a 3-atom Mo cluster on monolayer MoS2 (lowest flat-lying form) was studied in r2SCAN+rVV10 (remark: the flat form isn't level), where its shortest Mo-Mo distance within the cluster equals 2.09 Å, its shortest distance to a surface S atom equals 2.28 Å, its net Bader charge on the cluster equals 1.45 e, its net Hirshfeld spin moment on the cluster equals 1.3 μB and its adhesion energy against the free cluster frozen in this shape (positive if bound) equals 3.70 eV.

Within r2SCAN meta-GGA, a gallium-for-niobium substitution in rhombohedral LN in No. 161 is found to have a distance from the Ga atom to its nearest neighbour, O (charge -2) of 1.93 Å and a displacement of the Ga atom from the lattice site (charge -2) of 0.04 Å.

Within HSE06 hybrid DFT, oxygen vacancy (V_O) in amorphous indium gallium zinc oxide with In:Ga:Zn = 4:1:1 (E$_{F}$ at CBM, ½O$_{2}$ as reference state, 174-atom structure no. 7) (remark: a learned potential made the glass; not checked against measurements) is found to have a lowest formation energy plus long-range migration barrier (charge +2) of 3.06 eV.

Within r2SCAN+rVV10, a free-standing (11-20) film of 12 cation layers cut from wurtzite (P63mc) AlN (bare) (remark: not checked against measurements) is found to have a surface stress along the cell's 4.97 Å edge (positive if tensile) of -0.73 N/m, a surface stress perpendicular to the cell's 4.97 Å edge (positive if tensile) of -0.73 N/m and a magnitude of the shear surface stress along the cell's 4.97 Å edge of 0.00 N/m.

Within rev-vdW-DF2, the reaction CH3N(CH)CH3* → CH3N(CH)CH2* + H* on Cu(111) (remark: not checked against measurements) is found to have a reaction energy (each species adsorbed separately) of 0.49 eV.

a slab model of the orthorhombic Pca21 Hf$_{0.5}$Zr$_{0.5}$O$_{2}$ (001) surface (free-standing, 6 cation layers) (polar axis c, Hf and Zr in alternate planes, with 1 × (O added as a peroxide) on each face per 26 Å² cell, faces named by its polarization as cut) was studied in r2SCAN+rVV10 (remark: not checked against measurements; the film left that phase as it relaxed, and what it became depends on the search), where its effective coordination number in cation layer 1 (counted from the polarization's positive face) equals 6.0, its effective coordination number in cation layer 2 (counted from the polarization's positive face) equals 6.4, its effective coordination number in cation layer 3 (counted from the polarization's positive face) equals 6.6, its effective coordination number in cation layer 4 (counted from the polarization's positive face) equals 6.6, its effective coordination number in cation layer 5 (counted from the polarization's positive face) equals 6.4 and its effective coordination number in cation layer 6 (counted from the polarization's positive face) equals 6.0.

Within r2SCAN meta-GGA, yttrium and silicon co-doped monoclinic ZrO$_{2}$ (P21/c) on 12.5% and 6.25% of cation sites respectively, with 3.12% of O sites vacant for charge compensation (fully relaxed, single Zr$_{26}$Y$_{4}$Si$_{2}$O$_{62}$ SQS) (remark: not checked against measurements; the monoclinic phase is strongly distorted) is found to have an energy relative to the polar Pca21 phase of -19.9 meV per formula unit.

the reaction WO2Cl* → WO2* + Cl* on W(110) was studied in rev-vdW-DF2, where its W-Cl distance in the transition state (breaking bond) equals 3.02 Å, its magnitude of the transition state's imaginary frequency (rigid slab) equals 118 cm-1, its net Bader charge on the adsorbate in the transition state equals -1.85 e and its zero-point correction to the forward barrier equals -0.01 eV.